Simulation summary

| formula | symmetry | system | method | remark | result |
|---|---|---|---|---|---|
| adsorbate-free InSb(110) | - | reaction AsH3(g) → AsH2* + H* (dissociative adsorption; AsH2 goes to the In atom and H to the Sb atom) at two bonded surface atoms (bare In and bare Sb), lateral cell area of 1.80 nm² | r²SCAN+rVV10 | not checked against measurements | adsorption energy before reaction (negative if bound) -0.55 eV; reaction energy relative to the separated reactants -0.16 eV; reaction energy for the lowest-energy site found, from separated reactants to product -0.46 eV |
| SiO2 | #92 | α-cristobalite structure, tension along [001] under uniaxial stress | r2SCAN | past the peak, where the crystal may have given way; past the first instability in r2SCAN | deformation energy ΔE at 52.5% strain in tension 1095.1 meV/atom |
| AlN | - | N–Zr complex (N_{i}–Zr_{Al}), lowest-energy configuration for each charge state | DD-r²SCAN | not checked against measurements | (2-/0) CTL above the VBM 4.91 eV; pressure coefficient of the (0/-2) transition level relative to the valence band maximum 1 meV/GPa; rate of change with pressure of EC − ET for the (0/-2) level 43 meV/GPa |
| elementary step IrCl(CO)3* → Ir(CO)3* + Cl* on B-covered Ir(111) with 21.3 preadsorbed B atoms per nm² | - | lateral cell area: 1.03 nm² | rev-vdW-DF2 | this method missed its lab check on clean surfaces' barriers; the surface itself rearranges; an adsorbed state may be short-lived; the layer rearranges into a higher form than its reference, and a lower one may exist; the search may have missed a lower arrangement of the layer; no saddle, as the path falls straight to the products | proposed-path barrier height above the adsorbed initial state 0.08 eV |
| TiAl | #123 | Br interstitial defect, most favorable site, Br coordination: 2 Al + 4 Ti, host Al off-lattice | r2SCAN | run without spin, though r2SCAN would give the crystal moments | Br LVM energy (lowest of 3 modes, fixed host) 29 meV; ħω_2 of Br in the frozen host (ω1 ≤ ω2 ≤ ω3) 29 meV; vibrational quantum hν of Br in a rigid host (stiffest of three modes) 34 meV |
| Ge | - | Bi–As complex (Bi_{Ge}–As_{Ge}), total magnetization (μB): 0 for q = +2, 1 for q = +1 | HSE06 | one charge is never the lowest (negative U); the pair isn't bound at some charges; from an extrapolated curve; such barriers missed their lab check, and real ones can be far lower | activation barrier for capture of an electron at charge +2, Marcus model 0.16 eV; Marcus barrier for hole capture in charge state +1 0.24 eV |
| RhAl | #221 | interstitial Br (Br_{i}) diffusion, at the highest-energy saddle point for 3D diffusion, Br coordinated by 4 Al and 2 Rh | r2SCAN | - | shortest bromine-aluminum distance 2.17 Å; shortest bromine-rhodium distance 2.23 Å; distance from Br to the nearest ideal Al lattice site 1.54 Å; jump length of Br 1.52 Å |
| adsorbed HCOOH splitting into adsorbed HCO and OH on Mo(321) predosed with 2.4 (Cp) per nm² | - | lateral cell area: 1.67 nm² | RPBE//rev-vdW-DF2 | the layer has a lower arrangement that the search missed | activation energy (Ea) relative to the adsorbed reactant state 0.02 eV |
| amorphous In-Ga-Zn-O (In:Ga:Zn = 1:4:1) | - | Ga atom (bonded to 4 O; 3.70 Å from the defect) at an O vacancy (charge +2; the missing O was bonded to 3 Ga; nearest metals Ga at 2.4 Å, Ga at 2.7 Å, Ga at 2.9 Å, Ga at 3.3 Å and Ga at 3.5 Å) | r2SCAN | such values missed their lab check; a learned potential made the glass; the sign means little, as η is near 1 | ⁷¹Ga quadrupole coupling C_Q (eQV_zz/h) -15.0 MHz; asymmetry parameter of the nuclear quadrupole interaction 0.94 |
| gaseous Ru(CO)4(NMe3) | - | name: tetracarbonyl(trimethylamine)ruthenium | binary-encounter-Bethe (BEB) theory on G0W0 levels//ωB97X-D3(BJ) | not checked against measurements | 50 eV total electron ionisation (EI) cross-section 27.2 Å²; 70 eV total electron ionisation (EI) cross-section 29.5 Å²; 100 eV total electron ionisation (EI) cross-section 29.4 Å²; 200 eV total electron ionisation (EI) cross-section 24.3 Å²; 500 eV total electron ionisation (EI) cross-section 14.7 Å²; 1000 eV total electron ionisation (EI) cross-section 9.06 Å² |
| Si_2O≡Si dangling bond near the Si(001)/HfO2 interface | - | 0.6 Å into the Si from interface 2, the lower (001) face of Si against HfO2, total charge 0, reaction: Si• + H2O → Si-OH + H | HSE06 + transition-state theory with a kT/h prefactor | one path at one site in one model; the released atom ends up bonded, not free; an end point may not be fully relaxed; more than one step, with one saddle converged; not checked against measurements | common logarithm of the zero-point-corrected back-reaction rate in s⁻¹ at 125 °C -3.1; common logarithm of the zero-point-corrected back-reaction rate in s⁻¹ at 400 °C 3.6 |
| CH3CC on Ru/Si-terminated RuSi(110) (CsCl type) with 14.4 Si/nm² precoverage | - | lateral cell area: 0.97 nm² | rev-vdW-DF2 | this method missed its lab check on clean surfaces | E_form using CH4 gas and H2 gas as references 3.57 eV; change in adsorption energy relative to the clean surface (positive = weaker binding) 0.03 eV |